The reaction Mo(MeCp)(CO)2(NO) → Mo(MeCp)(CO)(NO)* + CO (Mo(MeCp)(CO)2(NO) = dicarbonyl(methylcyclopentadienyl)(nitrosyl)molybdenum) on a-SiO2 (4.1 OH/nm²) (A = 1.45 nm², P = 10 Pa) was studied in transition-state theory on optB88-vdW//r2SCAN+rVV10 (remark: r2SCAN+rVV10 missed its lab check on sticking probabilities; a lower path may exist; one patch of a glass that a learned potential made; the slab has a lower form; with estimated vibrations), where its log10 of the net rate per site in s⁻¹, ignoring competing reactions (150 °C) equals -11.1, its log10 of the net rate per site in s⁻¹, ignoring competing reactions (250 °C) equals -8.9, its log10 of the net rate per site in s⁻¹, ignoring competing reactions (350 °C) equals -7.7 and its log10 of the net rate per site in s⁻¹, ignoring competing reactions (450 °C) equals -6.9.